First-principles data

formula & space group & case & theory & remark & substitution energy [eV] \\
\hline
barium iridium boride BaIr2B2 & No. 139 & Cl_B, 1 of 10 replaced & DFT (LDA) & doubtful: it includes the strain energy of another functional's geometry & 0.03 \\